Calculations on the SnSSe-on-ZrS2 bilayer, with the SnSSe layer ordered Se-Sn-S upward, going from AbC AbC to AbC BcA stacking by sliding (stacking listed bottom to top, anions in uppercase, layers strained to a common in-plane lattice constant) with r2SCAN+rVV10 (remark: not checked against measurements) yield an interlayer binding energy in AbC AbC stacking of 16.50 meV Å⁻², a sliding barrier out of AbC AbC stacking of 19.34 meV per unit cell, an areal sliding energy barrier out of AbC AbC stacking of 1.626 meV Å⁻², an interlayer sliding barrier out of the AbC BcA stacking of 6.73 meV per unit cell and a maximum interlayer shear stress for sliding out of AbC AbC stacking of 330 MPa.
Calculations on a Cl_i center in calcium difluoride [Fm-3m, #225] with r2SCAN with HSE06 band edges (remark: a lower state may be missing; the guest may have taken a host atom's site; an unsure finite-size correction; the carriers may be the host's own; a charge may not be stable; the host's gap may be too narrow) yield a transition level ε(3+/+) measured from the VBM of 0.99 eV and a transition level ε(3+/+) measured down from the CBM of 8.45 eV.
With ωB97X-D3(BJ), we obtain for gaseous TaH3Cl2 an electric dipole magnitude of 1.25 D.
Calculations on copper substituting for gallium together with added hydrogen near the amorphous SiO2/amorphous InGaZnO4 interface (2.8 Å deep in a-InGaZnO4, measured from interface 1) with r2SCAN meta-GGA (remark: one site in one model; one charge is only metastable; the glass itself may hold the carrier; involves a charge at which the stack's own anions bond to each other; not checked against measurements) yield a thermodynamic charge-state transition energy (+2/+1) measured from the valence band top of amorphous InGaZnO4 of -0.12 eV.